Computed values

We ran rev-vdW-DF2 on the reaction cyclo[C(CH2CH3)(O)CHCHCHCHCH]* → PhEt* + O* on Mo(110) (PhEt: ethylbenzene) (remark: not checked against measurements) and found that its reaction energy E_rxn, non-interacting separate adsorbates is -1.81 eV.
When the Al(CH₃)Cl* fragmentation step giving AlCl* + CH₃* on an Al₃Sc(111) slab with an Al/Sc mixed termination is calculated with r²SCAN+rVV10//rev-vdW-DF2 (remark: this method puts whole depositions too far uphill), the reaction energy E_rxn, non-interacting separate adsorbates is 0.28 eV.
We ran r²SCAN+rVV10 on the reaction [C2H5S]* + Hf(NMe2)4 → NMe2* + [C2H5S]Hf(NMe2)3 (Hf(NMe2)4 = tetrakis(dimethylamido)hafnium) at a full inhibitor layer of ethanethiol (bound by EtSH → C2H5S* + ½ H2; 6.1 per nm²) on clean Cu(111) surface (A = 1.48 nm² per cell) (remark: not checked against measurements; a surface atom is drawn up, over an unknown barrier) and found that its final-state energy with products adsorbed, relative to reactants at infinite separation is 1.71 eV and its overall reaction energy, separated reactants to separated products is 1.59 eV.
When the surface step AlH₂(N(CH₃)₃)* → AlH₂* + N(CH₃)₃* on the Al/Rh-terminated RhAl(110) surface is calculated with optB88-vdW//rev-vdW-DF2 (remark: this method puts whole depositions too far uphill), the reaction energy E_rxn, non-interacting separate adsorbates is 0.20 eV.
We ran optB88-vdW//rev-vdW-DF2 on the reaction Ru(dmbd)(CO)* → Ru(dmbd)* + CO* on Ru(10-15) (dmbd: 2,3-dimethylbutadiene) (remark: this method puts whole depositions too far uphill) and found that its reaction energy E_rxn, non-interacting separate adsorbates is -0.08 eV.
When the reaction H* + H* → H2(g) (recombinative desorption) at neighbouring atoms of two dimers in one row (Ge-H and Ge-H) on otherwise clean Ge(001)-2×1 under −3.0% in-plane strain (A = 2.41 nm² per surface cell) is calculated with HSE06-D3(BJ)//r²SCAN+rVV10 (remark: not checked against measurements; a state with two lone dangling bonds may have a lower, spin-polarized form), the ΔE_rxn (separated products) is 0.72 eV and the ΔE_rxn (adsorbed products, before desorption) is 0.96 eV.
We ran optB88-vdW//rev-vdW-DF2 on the surface reaction SiCl₃OH_ads → SiCl₃_ads + OH_ads on tetragonal MoSi₂(112), Si termination (remark: not checked against measurements) and found that its reaction energy E_rxn, non-interacting separate adsorbates is -1.03 eV.
When the etch step F2(g) → 2 F (near the surface, with no covalent bond to it), with none of the surface's bonds parted (the first reaction of F2 near the Si-N back bond of (*N)2SiF2; once the site has reacted with 1 HF; the site also has a dative bond to *NH2) on NH₂/NH-terminated β-Si₃N₄(0001) (6.0 and 6.0 nm⁻², respectively) (surface area of 1.50 nm² per cell) is calculated with rev-vdW-DF2//r²SCAN+rVV10 (remark: not checked against measurements; its electronic state is in doubt), the reaction energy from the separated reactants to the product is -1.60 eV.
When the CH₂C(CH₂)N* fragmentation step giving CH₂CN* + CH₂* on a NiSi(111) slab with an Ni/Si mixed termination is calculated with r²SCAN+rVV10//rev-vdW-DF2 (remark: not checked against measurements; the surface itself rearranges), the reaction energy E_rxn, non-interacting separate adsorbates is 0.33 eV.
When the reaction MoOCl4 → MoOCl3* + Cl* on amorphous WO3 with 4.1 OH per nm² (a model of tungsten's native oxide) (1.46 nm² cell) is calculated with rev-vdW-DF2//r²SCAN+rVV10 (remark: not checked against measurements; one patch of a glass that a learned potential made), the final-state energy with products adsorbed, relative to reactants at infinite separation is -0.96 eV.
When the reaction CH2CHC* → CHCHC* + H* on Si-terminated ZrSi2(021) (axes c < a < b) is calculated with RPBE//rev-vdW-DF2 (remark: not checked against measurements), the reaction energy E_rxn, non-interacting separate adsorbates is -0.43 eV.
We ran rev-vdW-DF2 on the reaction Al(Me-amd)Cl2* → AlCl2* + Me-amd* on Al-terminated RuAl(100) (Me-amd: N,N'-dimethylacetamidinate) (remark: this method puts whole depositions too far uphill) and found that its reaction energy E_rxn, non-interacting separate adsorbates is 0.41 eV.
When the Langmuir–Hinshelwood reaction HI(a) + O(a) → OH(a) + I(a) on the Si-terminated (011) face of PtSi (Miller indices for b < a < c) is calculated with rev-vdW-DF2 (remark: not checked against measurements; the surface itself rearranges), the reaction energy E_rxn, non-interacting separate adsorbates is -2.38 eV.
When the reaction O-[C5H13O2Si]* + Hf(NMe2)4 → O-Hf(NMe2)3* + [C5H13O2Si]NMe2 (Hf(NMe2)4 = tetrakis(dimethylamido)hafnium) at a full inhibitor layer of trimethoxy(propyl)silane (bound by Si(nPr)(OMe)3 + H* → SiC5H13O2* + CH4O; 2.8 per nm²), less one molecule per cell, on amorphous SiO₂ with 4.1×10¹⁴ OH/cm² (A = 1.45 nm² per cell) is calculated with r²SCAN+rVV10 (remark: not checked against measurements; one patch of a glass that a learned potential made; the slab has a lower form), the final-state energy with products adsorbed, relative to reactants at infinite separation is -0.16 eV and the overall reaction energy, separated reactants to separated products is -0.58 eV.
We ran optB88-vdW//rev-vdW-DF2 on the reaction SiHN(CH3)2* → N(CH3)2* + SiH* on Si/Ti-terminated C54-TiSi2(131) (axes a < b < c) (remark: not checked against measurements) and found that its reaction energy E_rxn, non-interacting separate adsorbates is 0.05 eV.
We ran rev-vdW-DF2//r²SCAN+rVV10 on the etch step *Al + *OH + HBr(g) → *Al-Br + H2O(g) (HBr turning OH into H2O) on hydroxyl-terminated α-Al₂O₃(0001) with 15.3 bridging OH groups per nm² (surface area of 1.37 nm² per cell) (remark: not checked against measurements) and found that its overall reaction energy, separated reactants to separated products is 0.28 eV and its overall reaction energy at the most favorable site found, separated reactants to separated products is 0.29 eV.
When the reaction Ti(N(CH3)2)(NH3)(Cp)* → Ti(N(CH3)2)(NH2)(Cp)* + H* on N/Ti-terminated TiN(100) is calculated with rev-vdW-DF2 (remark: this method puts whole depositions too far uphill), the reaction energy E_rxn, non-interacting separate adsorbates is -0.78 eV.
When the reaction CH3CN* → CH3C* + N* on Ir(111) is calculated with RPBE//rev-vdW-DF2 (remark: not checked against measurements), the reaction energy E_rxn, non-interacting separate adsorbates is -0.84 eV.
We ran rev-vdW-DF2 on the reaction COOH* → COH* + O* on Rh(211) (remark: not checked against measurements) and found that its reaction energy E_rxn, non-interacting separate adsorbates is 0.03 eV.
We ran RPBE//rev-vdW-DF2 on the Al(C₂H₅)₂Br* → Al(C₂H₅)Br* + C₂H₅* reaction on aluminum-terminated γ-TiAl(110) (remark: this method puts whole depositions too far uphill) and found that its reaction energy E_rxn, non-interacting separate adsorbates is -0.23 eV.
When the etch step (*Si)SiF3 + F(g) → *Si• + SiF4(g) (F• breaking the last Si-Si back bond; once the site has reacted with 2 F2) on Si(111) with one F bonded to every outermost Si atom (surface area of 1.15 nm² per cell) is calculated with RPBE//r²SCAN+rVV10 (remark: not checked against measurements; an adsorbed atom starts beneath the surface; its electronic state is in doubt), the E(adsorbed products) − E(separated reactants) is -5.16 eV and the desorption energy of the volatile product is -0.31 eV.
We ran rev-vdW-DF2//r²SCAN+rVV10 on the reaction O-H* + MoO2Cl2 → O-MoOCl2(OH)* on amorphous MoO3 with 4.1 OH per nm² (a model of molybdenum's native oxide) (1.46 nm² cell) (remark: not checked against measurements; one patch of a glass that a learned potential made) and found that its adsorbed-product state energy with respect to the isolated reactants (with annealing of the surface) is -0.13 eV.
We ran optB88-vdW//rev-vdW-DF2 on the reaction Al(C2H5)3Cl* → Al(C2H5)3* + Cl* on Al/Ni-terminated NiAl(110) (remark: this method puts whole depositions too far uphill) and found that its reaction energy E_rxn, non-interacting separate adsorbates is -0.04 eV.
When the splitting of surface-bound MoBr₂ into surface-bound MoBr and one bromine adatom on the (001) face of beta-Mo₂N terminated by molybdenum and nitrogen is calculated with rev-vdW-DF2 (remark: this method puts whole depositions too far uphill), the reaction energy E_rxn, non-interacting separate adsorbates is 0.09 eV.